PBEsol ΔSCF on r2SCAN+rVV10 geometries run on a-SiO2 (4.1 OH/nm²), C atom (in C3H6O; bonded to O and 2 C, and to O of the surface) of reacted acetone (inserted into a surface Si-O bond), at a coverage of 0.69/nm² (remark: not checked against measurements; one small patch, and a learned potential made the glass; the surface is metastable, as it has a lower form; other products may be lower) finished: core-level C 1s binding-energy shift (relative to C bonded to O and 2 C in gaseous acetone) = 0.61 eV
PBEsol ΔSCF on r2SCAN+rVV10 geometries run on adsorbate-free Ru (0001) facet, C atom (in C5H5; bonded to H and 2 C, and to Ru of the surface; one of 4 alike) of the adsorbed product of the step RuCp2 → Ru(C5H5)* + C5H5*, at a coverage of 0.99/nm² (remark: not checked against measurements; the product may have lower forms) finished: core-level C 1s binding-energy shift (relative to C bonded to H, 2 C and Ru in gaseous RuCp2, after adding the adsorbate-free surface's work function) = -0.93 eV
r2SCAN ΔSCF on r2SCAN+rVV10 geometries run on hydroxylated monoclinic HfO2(-111) surface (2.3 terminal OH/nm², 2.3 bridging OH/nm²), C atom (bonded to H, N and C; one of 2 alike) of intact adsorbed pyridine, at a coverage of 0.76/nm² (remark: not checked against measurements) finished: core-level C 1s binding-energy shift (relative to C bonded to H, N and C in gaseous pyridine) = 0.02 eV, initial-state part of the C 1s shift (relative to C bonded to H, N and C in gaseous pyridine) = 1.22 eV, final-state (screening) part of the C 1s shift (relative to C bonded to H, N and C in gaseous pyridine) = -1.20 eV
PBEsol ΔSCF on r2SCAN+rVV10 geometries run on bare RuAl(110), C atom (in C2H5O; bonded to 2 H, O and C) of reacted Si(OEt)4 (split into C6H15O3Si (on Al and Ru) and C2H5O (on Al and Ru)), coverage 1.00 per nm² (remark: not checked against measurements; other products may be lower) finished: core-level C 1s binding-energy shift (relative to C bonded to 2 H, O and C in gaseous Si(OEt)4, after adding the adsorbate-free surface's work function) = -1.27 eV
PBEsol ΔSCF on r2SCAN+rVV10 geometries run on p(2×2) asymmetric-dimer reconstruction of clean Si(100), C atom (in C6H16NSi; bonded to 3 H and C; one of 4 alike) of reacted SiH3(NiPr2) (split into C6H16NSi (on Si) and H (on Si)), at a coverage of 0.85/nm² (remark: not checked against measurements; other products may be lower) finished: core-level C 1s binding-energy shift (relative to C bonded to 3 H and C in gaseous SiH3(NiPr2)) = 0.04 eV
HSE06 ΔSCF on r2SCAN+rVV10 geometries run on a-Al2O3 (7.2 OH/nm²), C atom (bonded to N and 2 C; one of 2 alike) of intact adsorbed benzotriazole, at a coverage of 0.90/nm² (remark: not checked against measurements; one small patch, and a learned potential made the glass; the surface is metastable, as it has a lower form) finished: core-level C 1s binding-energy shift (relative to C bonded to N and 2 C in gaseous benzotriazole, 1.38, 1.40 and 1.41 Å from its heavy neighbours) = 0.19 eV
PBEsol ΔSCF on r2SCAN+rVV10 geometries run on (110) surface of molybdenum with a 2×1 superstructure of oxygen in threefold hollows at half-monolayer coverage, C atom (in CH3AlCl; bonded to 3 H and Al) of reacted AlMe2Cl (split into CH3AlCl (on Mo and O) and CH3 (on Mo)), at a coverage of 0.89/nm² (remark: not checked against measurements; other products may be lower; the hole is probably overscreened in this small cell) finished: core-level C 1s binding-energy shift (relative to C bonded to 3 H and Al in gaseous AlMe2Cl, after adding the adsorbate-free surface's work function) = -0.73 eV